DFT results

Cs2HgCl4 [P21] was studied in PBEsol, where its formation energy from the elements equals -1.47 eV atom⁻¹.
molybdenum zirconium vanadium nitride (MoZr2VN4) [P4mm, #99] was studied in LDA, where its magnetization M equals 0.11 μ_B/atom.
AlBN2 [P-6m2, #187] was studied in LDA, where its formation energy from the elements equals -0.59 eV atom⁻¹.
Ga4SeS3 [Pm] was studied in PET-OMat-S (machine-learned potential), where its incompressibility equals 32 GPa.
An ultrathin sheet of HfSSe (+1.5% equibiaxial in-plane strain) was studied in HSEsol (remark: doubtful), where its electron affinity equals 4.75 eV.
Within r2SCAN, YScB4N6 [Cm, #8] is found to have a volume of 8.3 Å^3/atom.
A15 Mo3Ge [Pm-3n] (on the lattice of Mo3Si) was studied in r2SCAN, where its average distance from each atom to its closest neighbor equals 2.518 Å and its ⟨d_NN⟩ (Ge site, 12-fold coordination) equals 2.734 Å.
As measured, unstrained SnO2 (P42/mnm) has an electron mass of 0.3 m_e (density-of-states). rutile stannic oxide [P42/mnm, #136] ((001) biaxial strain, ε = +1.5%) was studied in PBEsol, where its m_e* equals 0.16 m0.